We ran HSE06 on r2SCAN+rVV10 geometries on wurtzite Al0.75Sc0.25N with Ga on 8.33% of the cation sites ((0001) film at -1% biaxial strain, one quasi-random Al32Sc12Ga4N48 cell, uniform polarization reversal through the layered hexagonal structure) and found that its calculated E_gap (at the transition state) is 3.0 eV.

When cubic rocksalt (B1) ZnO with 4.17% cadmium substitution on the cation sublattice (fully relaxed Zn₄₆Cd₂O₄₈ supercell, one special quasi-random structure) is calculated with r2SCAN+rVV10 (remark: the same calculation in HSE06 missed its lab check), the calculated E_gap (counting any defect levels) is 1.4 eV.

When defect-pyrochlore-structured CdSnO₃ (stress-free, space group Fd-3m) is calculated with HSE06 on r2SCAN+rVV10 geometries (remark: not checked against measurements; the defect-pyrochlore cell's phonons weren't tested), the calculated E_gap is 0.8 eV.

We ran G0W0@r2SCAN on r2SCAN+rVV10 geometries on the polar o-phase of ZrO₂ (Pca2₁) ((001) film, +3% epitaxial strain) (remark: not checked against measurements) and found that its calculated E_gap is 5.8 eV.

When hexagonal LaScO₃ with 4H stacking (P31c structure at its equilibrium lattice parameters) is calculated with HSE06 on r2SCAN+rVV10 geometries (remark: not checked against measurements; the 4H hexagonal cell's phonons weren't tested), the calculated E_gap is 5.6 eV.

We ran DFT (LDA) on AlN:In (layered hexagonal, planarity enforced, 25% of all cation sites, alternate (0001) planes doped) (unstrained Al₃₆In₁₂N₄₈ supercell) (remark: the same calculation in HSE06 missed its lab check) and found that its calculated E_gap (counting any defect levels) is 2.0 eV.

When cubic rocksalt (B1) Ga₀.₇₅Sc₀.₂₅N with 2.08% indium substitution on the cation sublattice (fully relaxed Ga₃₅Sc₁₂InN₄₈ supercell, one special quasi-random structure) is calculated with HSE06 on r2SCAN+rVV10 geometries (remark: this method missed its lab check), the calculated E_gap (counting any defect levels) is 2.7 eV.

We ran DFT (LDA) on polar Pca2₁ HfO₂ containing Mg on 3.12% of cation sites together with compensating O-site vacancies on 1.56% of O sites ((001) layer biaxially strained by 0%, one Hf₃₁MgO₆₃ quasirandom cell, no configurational averaging) (remark: not checked against measurements) and found that its calculated E_gap (counting any defect levels) is 3.7 eV.

When wurtzite GaN with Ca on 8.33% of the cation sites and Zr on 8.33% of the cation sites ((0001) film at 0% biaxial strain, one quasi-random Ga40Ca4Zr4N48 cell) is calculated with r2SCAN+rVV10 (remark: the same calculation in HSE06 missed its lab check), the calculated E_gap (counting any defect levels) is 2.1 eV.

We ran HSE06 on r2SCAN+rVV10 geometries on cation-codoped polar orthorhombic HfO₂ containing Gd (6.25% of cation sites) and Ta (6.25% of cation sites) (zero external stress, single Hf₂₈Gd₂Ta₂O₆₄ SQS cell, lowest-lying free (unconstrained) switching path found, 32-f.u. cell) (remark: 4f levels left out) and found that its calculated E_gap (at the transition state) is 5.3 eV.

We ran DFT (LDA) on cubic rocksalt (B1) ZnO with 25% magnesium substitution on the cation sublattice (fully relaxed Zn₃₆Mg₁₂O₄₈ supercell, one special quasi-random structure) (remark: the same calculation in HSE06 missed its lab check) and found that its calculated E_gap (counting any defect levels) is 1.7 eV.

When the anatase phase of TiO₂ ((101) epitaxial film at a biaxial misfit strain of +2%, C2/m phase) is calculated with DD-PBE0 on r2SCAN+rVV10 geometries (remark: not checked against measurements), the calculated E_gap is 3.5 eV.